Simulation summary

rev-vdW-DF2//r2SCAN+rVV10 run on amorphous MoO3 with 4.1 OH per nm² (a model of molybdenum's native oxide), reaction Ru(EtCp)2 → C14H17Ru* + H* (by C-H scission; Ru(EtCp)2 = bis(ethylcyclopentadienyl)ruthenium) at a full inhibitor layer of aniline (bound by aniline + OH* → C6H6N* + H2O; 2.7 per nm²), 1.46 nm² cell (remark: not checked against measurements; one patch of a glass that a learned potential made) finished: reaction energy (from the separated reactants to the adsorbed products) = -0.26 eV
HSE06-D3(BJ)//r2SCAN+rVV10 run on amorphous HfO2 surface with an OH density of 6.7 nm⁻², tetraisopropoxohafnium adsorbed on a full inhibitor layer of (dimethylamino)trimethylsilane (bound by SiMe3(NMe2) + H* → SiC3H9* + C2H7N; 2.5 per nm²), less one molecule per cell,, 1.19 nm² surface unit cell (remark: not checked against measurements; one patch of a glass that a learned potential made) finished: molecular adsorption energy (negative if bound) = -1.42 eV
optB88-vdW//r2SCAN+rVV10 run on TiN(100) (clean surface), reaction MoCl5 → MoCl4* + Cl* at a full inhibitor layer of methanesulfonic acid (bound by MeSO3H → CH3SO3* + ½ H2; 5.6 per nm²), 1.78 nm² surface unit cell (remark: not checked against measurements; from a constrained structure, not a true saddle; the adsorbed precursor is ionized, so this holds only at about one per cell) finished: activation barrier (from the adsorbed state) = 4.44 eV
transition-state theory on r2SCAN+rVV10 run on native-oxide model for ruthenium consisting of a disordered RuO2 layer on Ru(0001) with 3.8 OH per square nanometre, tetrakis(dimethylamido)hafnium adsorbed on a full inhibitor layer of butanethiol (bound by BuSH + OH* → C4H9S* + H2O; 3.8 per nm²), 1.57 nm² surface unit cell (remark: not checked against measurements; its electronic state is in doubt; one patch of a glass that a learned potential made; with estimated vibrations) finished: Arrhenius activation energy of molecular desorption (250 °C) = 1.03 eV, log10 of the prefactor of molecular desorption in s⁻¹ (250 °C) = 19.1, log10 of the rate constant of molecular desorption in s⁻¹ (150 °C) = 6.7, log10 of the rate constant of molecular desorption in s⁻¹ (250 °C) = 9.1, log10 of the rate constant of molecular desorption in s⁻¹ (350 °C) = 10.7
transition-state theory on r2SCAN+rVV10 run on bare W(110) surface, MoF6 adsorbed on a full inhibitor layer of aniline (bound by aniline → C6H6N* + ½ H2; 2.7 per nm²), less one molecule per cell,, 1.48 nm² supercell, gas pressure 10 Pa (remark: not checked against measurements; with estimated vibrations) finished: log10 of the equilibrium fractional coverage by the intact molecule, ignoring reactions (400 °C) = 0.0
transition-state theory on rev-vdW-DF2//r2SCAN+rVV10 run on bare Cu(111) surface, bis(ethylcyclopentadienyl)ruthenium adsorbed on a full inhibitor layer of butanoic acid (bound by nPrCOOH → C4H7O2* + ½ H2; 6.1 per nm²), less one molecule per cell,, 1.48 nm² supercell, gas pressure 10 Pa (remark: not checked against measurements; the inhibitors move aside, over an unknown barrier; with estimated vibrations) finished: log10 of the equilibrium fractional coverage by the intact molecule, ignoring reactions (250 °C) = -10.7
transition-state theory on r2SCAN+rVV10 run on amorphous Al2O3 with 7.2 OH per nm², reaction O-[C3H9Si]* + WOCl4 → O-WCl4(O[C3H9Si])* at a full inhibitor layer of (dimethylamino)trimethylsilane (bound by SiMe3(NMe2) + H* → SiC3H9* + C2H7N; 2.7 per nm²), 1.11 nm² cell, gas at 10 Pa (remark: not checked against measurements; one patch of a glass that a learned potential made; the product can fall back, so it assumes a further step that takes 1 s; the slab has a lower form; with estimated vibrations) finished: log10 of the net rate per site in s⁻¹, ignoring competing reactions (250 °C) = -9.9, log10 of the net rate per site in s⁻¹, ignoring competing reactions (400 °C) = -8.3, log10 of the net rate per site in s⁻¹, ignoring competing reactions (550 °C) = -9.1
r2SCAN+rVV10 run on bare Ru(0001) surface, bis(hexafluoroacetylacetonato)copper adsorbed on a full inhibitor layer of (dimethylamino)trimethylsilane (bound by SiMe3(NMe2) → SiC5H14N* + ½ H2; 1.9 per nm²), 1.57 nm² surface unit cell (remark: not checked against measurements; the adsorbed precursor is ionized, so this holds only at about one per cell) finished: molecular adsorption energy (negative if bound) = -1.21 eV
transition-state theory on ωB97M-V//r2SCAN+rVV10 run on Si0.5Ge0.5(100)-(2×1), with one H on each dimer atom, reaction Si-H* + SiH3Cl → Si-SiH3* + HCl, 1.22 nm² cell, gas at 10 Pa (remark: r2SCAN+rVV10 missed its lab check on sticking probabilities; one random arrangement of the alloy; with estimated vibrations) finished: log10 of the rate constant of the reaction from the adsorbed state in s⁻¹ (250 °C) = -6.0
r2SCAN+rVV10 run on bare Mo(110) surface, reaction Si(OH)(OtBu)3 → Si(OH)(OtBu)2* + OtBu* (Si(OH)(OtBu)3 = tris(tert-butoxy)(hydroxy)silane) at a full inhibitor layer of butanethiol (bound by BuSH → C4H9S* + ½ H2; 5.9 per nm²), 1.54 nm² surface unit cell (remark: not checked against measurements; a structure isn't fully relaxed; a surface atom is drawn up, over an unknown barrier; from a constrained structure, not a true saddle) finished: transition-state energy (relative to the separated reactants) = 9.94 eV, activation barrier (from the adsorbed state) = 10.58 eV, shift of the transition-state energy by the inhibitor (inhibited less uninhibited surface, each at its best site) = 11.62 eV
HSE06-D3(BJ)//r2SCAN+rVV10 run on amorphous TiO2 (4.1 OH per nm²) after chemisorption of Ru(C6H6)(chd) as O-Ru(C6H6)(chd·H)* at O-H* sites, with no ligand released, reaction Ru(C6H6)(chd·H)* + H2 → RuH(C6H6)(chd·H)* + H* (with that H on an atom that held the fragment), 1.46 nm² surface unit cell (remark: not checked against measurements; a lower path may exist; one patch of a glass that a learned potential made) finished: activation barrier (from the adsorbed state) = 1.12 eV, transition-state energy (relative to the separated reactants) = 1.00 eV
transition-state theory on ωB97M-V//r2SCAN+rVV10 run on amorphous SiO2 surface with an OH density of 4.1 nm⁻², Si(NCO)4 adsorbed on a full inhibitor layer of (dimethylamino)trimethylsilane (bound by SiMe3(NMe2) + H* → SiC3H9* + C2H7N; 2.8 per nm²), less one molecule per cell,, 1.45 nm² supercell, gas pressure 10 Pa (remark: not checked against measurements; one patch of a glass that a learned potential made; the slab has a lower form; with estimated vibrations) finished: log10 of the equilibrium fractional coverage by the intact molecule, ignoring reactions (250 °C) = -5.3
r2SCAN+rVV10 run on Si(110), with one H on each top Si atom, Si3H8 adsorbed, 1.25 nm² cell finished: shortest distance from the molecule's Si to the surface's H = 3.01 Å
transition-state theory on optB88-vdW//r2SCAN+rVV10 (no better than guessing on published processes) run on disordered RuO2 layer on Ru(0001), with 3.8 OH per nm² (a model of ruthenium's native oxide) versus amorphous SiO2 with 4.1 OH per nm², initial uptake of dicarbonyl(cyclopentadienyl)(ethyl)ruthenium with no inhibitor, precursor at 10 Pa (remark: r2SCAN+rVV10 missed its lab check on sticking probabilities; first steps on ideal surfaces, not a film's selectivity; one patch of a glass that a learned potential made; the limits are for a further step that takes 1 s or no time; the slab has a lower form; this approach missed its lab check on selectivity; uptake on SiO2 is rough) finished: lower limit of log10 of the uptake rate on oxidised Ru over that on SiO2 (250 °C) = -0.2, lower limit of log10 of the uptake rate on oxidised Ru over that on SiO2 (350 °C) = -2.0, upper limit of log10 of the uptake rate on oxidised Ru over that on SiO2 (250 °C) = 2.9, upper limit of log10 of the uptake rate on oxidised Ru over that on SiO2 (350 °C) = 2.5
transition-state theory on optB88-vdW//r2SCAN+rVV10 run on bare Co(0001) surface, HfCl4 adsorbed on a full inhibitor layer of trimethoxy(propyl)silane (bound by Si(nPr)(OMe)3 → SiC6H15O3* + ½ H2; 1.4 per nm²), less one molecule per cell,, 1.47 nm² surface unit cell (remark: not checked against measurements; the inhibitors move aside, over an unknown barrier; with estimated vibrations) finished: Arrhenius activation energy of molecular desorption (250 °C) = 2.14 eV, log10 of the rate constant of molecular desorption in s⁻¹ (150 °C) = -7.9, log10 of the rate constant of molecular desorption in s⁻¹ (250 °C) = -3.1, log10 of the rate constant of molecular desorption in s⁻¹ (350 °C) = 0.2
transition-state theory on rev-vdW-DF2//r2SCAN+rVV10 run on bare Ir(111) surface, reaction Hf(NMe2)4 → C8H23HfN4* + H* (by C-H scission; Hf(NMe2)4 = tetrakis(dimethylamido)hafnium) at a full inhibitor layer of (dimethylamino)trimethylsilane (bound by SiMe3(NMe2) → SiC5H14N* + ½ H2; 1.9 per nm²), less one molecule per cell,, 1.59 nm² supercell, gas pressure 10 Pa (remark: not checked against measurements; with estimated vibrations) finished: Arrhenius activation energy of the reaction from the adsorbed state (250 °C) = 0.82 eV, log10 of the rate constant of the reaction from the adsorbed state in s⁻¹ (250 °C) = 5.2, log10 of the reverse rate constant in s⁻¹ (250 °C) = 7.4, log10 of the reaction probability per collision (250 °C) = 0.0
rev-vdW-DF2//r2SCAN+rVV10 run on wurtzite CoO(0001) with 5.7 bridging OH per nm² (a model of cobalt's native oxide), reaction O-H* + Ru(EtCp)2 → O-Ru(EtCp)* + EtCpH (Ru(EtCp)2 = bis(ethylcyclopentadienyl)ruthenium) at a full inhibitor layer of 3-hexyne (bound by hexyne + H* → C6H11*; 2.8 per nm²), 1.40 nm² cell (remark: not checked against measurements; from a constrained structure, not a true saddle; this method nearly closes the oxide's gap) finished: transition-state energy (relative to the separated reactants) = 6.35 eV, activation barrier (from the adsorbed state) = 6.93 eV, shift of the transition-state energy by the inhibitor (inhibited less uninhibited surface, each at its best site) = 5.31 eV
transition-state theory on optB88-vdW//r2SCAN+rVV10 run on H-passivated Ge(100)-2×1 with each dimer atom bonded to one H, reaction Ge-H* + Si2H6 → Ge-SiH2(SiH3)* + H2, 1.28 nm² supercell, gas pressure 10 Pa (remark: r2SCAN+rVV10 missed its lab check on sticking probabilities; other bonds change too) finished: Arrhenius activation energy of the reaction from the adsorbed state (250 °C) = 1.54 eV, log10 of the rate constant of the reaction from the adsorbed state in s⁻¹ (250 °C) = -1.6, log10 of the reverse rate constant in s⁻¹ (250 °C) = -5.6, log10 of the reaction probability per collision (250 °C) = -13.8
transition-state theory on r2SCAN+rVV10 run on hydroxylated m-ZrO2(-111) with 4.5 bridging OH/nm², bis(acetylacetonato)dioxomolybdenum adsorbed, 1.33 nm² surface unit cell (remark: not checked against measurements; includes a rearrangement of the surface) finished: Arrhenius activation energy of molecular desorption (250 °C) = 2.09 eV, log10 of the prefactor of molecular desorption in s⁻¹ (250 °C) = 21.1, log10 of the rate constant of molecular desorption in s⁻¹ (150 °C) = -3.8, log10 of the rate constant of molecular desorption in s⁻¹ (250 °C) = 1.0, log10 of the rate constant of molecular desorption in s⁻¹ (350 °C) = 4.2, log10 of the rate constant of molecular desorption in s⁻¹ (450 °C) = 6.5
r2SCAN+rVV10 run on native oxide of tungsten, modeled as amorphous WO3 with 4.1 OH per nm², reaction C5H13O2Si* + H2 → C5H14O2Si + H* at a full inhibitor layer of trimethoxy(propyl)silane (bound by Si(nPr)(OMe)3 + H* → SiC5H13O2* + CH4O; 2.0 per nm²), 1.46 nm² surface unit cell (remark: one patch of a glass that a learned potential made) finished: length of the new H-O bond in the product = 0.98 Å